First-principles data

| Formula | Case | Method | Remark | Si-B Wiberg bond order (bond to the leaving group) | Intrinsic atomic orbital charge on the central Si [e] | Intrinsic atomic orbital charge on the leaving B [e] |
|---|---|---|---|---|---|---|
| second transition state in the aqueous cleavage of the Si-B bond of SiF3-BH3⁻ (a cluster model of boron-doped silicon) by OH⁻ | 3 further explicit waters, etchant at 1 mol/L, associative path; at this point: H transfer | ωB97M-V/SMD//B3LYP-D4 | continuum solvation is poor at so high a charge | 0.62 | 1.80 | -0.69 |
| first intermediate in the aqueous cleavage of the Si-B bond of SiF3-BH3⁻ (a cluster model of boron-doped silicon) by HF2⁻ | 3 further explicit waters, etchant at 1 mol/L, associative path; at this point: adduct | ωB97M-V/SMD//B3LYP-D4 | continuum solvation is poor at so high a charge | 0.95 | 1.72 | -0.86 |